Computed values

With optB88-vdW//rev-vdW-DF2, we obtain for the reaction Ni(s) + N2O(g) → NiO(s) + N2(g) (remark: not checked against measurements) an electronic reaction energy ΔEr of -2.06 eV, a ΔrG at 200 °C, pi = 1 bar for every gas of -2.06 eV, a ΔrG at 300 °C, pi = 1 bar for every gas of -2.05 eV and a ΔrG at 400 °C, pi = 1 bar for every gas of -2.05 eV.
Calculations on Ti_i in zinc-blende gallium phosphide (in the energetically most favorable arrangement on its migration route) with DFT-PBEsol (remark: not checked against measurements) yield a relaxation volume ΔV_rel of the +1 charge state, Fermi energy at the valence band edge of 10.5 Å³ and a relaxation volume in charge state +1 with the Fermi level at the conduction band minimum of 7.1 Å³.